PBEsol gives a neutral vacancy on the B sublattice (V_B) in cubic AlB3N4 (P-43m) (32-atom supercell) a net spin moment of the cell of 0.914 μB and a largest spin moment on one atom of 0.139 μB.

PBEsol gives a Li substitutional on C (Li_C) in cubic SiC2N4 (Pn-3m) (on 1 of 16 sublattice sites) a net spin moment of the cell of 3 μB and a largest spin moment on one atom of 0.862 μB.

r2SCAN gives a neutral vacancy on the Ga sublattice (V_Ga) (site 1 of 2) in rhombohedral Zn3Ga2Se6 (R3) (44-atom supercell) (remark: doubtful: the moment doesn't fit the electron count, so bands are partly filled on this k-mesh) a net spin moment of the cell of 2.75 μB and a largest spin moment on one atom of 0.365 μB.

PBEsol gives As substituting for S (site 2 of 4) in RbIn5S8 (C2/m) (12.5% As) (remark: doubtful) a net spin moment of the cell of 0.333 μB and a largest spin moment on one atom of 0.128 μB.

BEEF-vdW predicts that a neutral Zn antisite on the P site (Zn_P) in orthorhombic SrCaZnPAs (Cmc21) (30-atom supercell) has a net spin moment of the cell of 1 μB.

r2SCAN gives an In substitutional on vanadium (In_V) in monoclinic scandium vanadate (C2/c) (on 1 of 4 sublattice sites) a net spin moment of the cell of 2 μB and a largest spin moment on one atom of 0.647 μB.

PBEsol+SOC gives a Ce substitutional on Y (Ce_Y) (site 3 of 4) in rhombohedral Ba3Y4O9 (R3) (on 1 of 8 sublattice sites) a net spin moment of the cell of 0.986 μB, a largest spin moment on one atom of 0.648 μB and a largest orbital moment on one atom, in size of 0.460 μB.

SOGGA predicts that an As substitutional on Te (As_Te) (2-fold site) in tetragonal gallium(III) telluride (I41md) (on 1 of 18 sublattice sites) has a net spin moment of the cell of 0.961 μB and a largest spin moment on one atom of 0.320 μB.

r2SCAN predicts that H substituting for O (site 1 of 3) in Ba3Ga3Si2NbO14 (P321) (7.14% H) has a net spin moment of the cell of 1 μB and a largest spin moment on one atom of 0.546 μB.

r2SCAN gives a Rb substitutional on Ba (Rb_Ba) (6-fold site) in rhombohedral barium orthovanadate (R-3m) (on 1 of 6 sublattice sites) a net spin moment of the cell of 1 μB and a largest spin moment on one atom of 0.275 μB.

MGGAC predicts that a Ru substitutional on Mg (Ru_Mg) in tetragonal magnesium acetylide (P42/mnm) (Ru doping level: 25%) (remark: doubtful: the moment doesn't fit the electron count, so bands are partly filled on this k-mesh) has a net spin moment of the cell of 0.800 μB and a largest spin moment on one atom of 0.807 μB.

r2SCAN+rVV10 predicts that a neutral P antisite on the In site (P_In) (site 2 of 3) in orthorhombic InAlPSb (Pmm2) (24-atom supercell) has a net spin moment of the cell of 0.000 μB and a largest spin moment on one atom of 0.000 μB.

LDA predicts that a neutral vacancy on the Cd sublattice (V_Cd) (site 1 of 5) in trigonal Cd5ZnS3Se3 (P3m1) (36-atom supercell) (remark: doubtful) has a net spin moment of the cell of 0.006 μB and a largest spin moment on one atom of 0.001 μB.

vdW-DF2 gives a P substitutional on Te (P_Te) (2-fold site) in monoclinic Al5Sb3Te3 (Pm) (on 1 of 9 sublattice sites) a net spin moment of the cell of 1 μB and a largest spin moment on one atom of 0.676 μB.

BEEF-vdW predicts that a Te substitutional on Cu (Te_Cu) in orthorhombic copper germanate (on 1 of 8 sublattice sites) (remark: not the ground state; doubtful) has a net spin moment of the cell of 5 μB and a largest spin moment on one atom of 0.599 μB.

r2SCAN+rVV10 predicts that a Ge substitutional on Bi (Ge_Bi) (site 1 of 2) in triclinic BiAs2S4 (P1) (on 1 of 4 sublattice sites) has a net spin moment of the cell of 1 μB and a largest spin moment on one atom of 0.177 μB.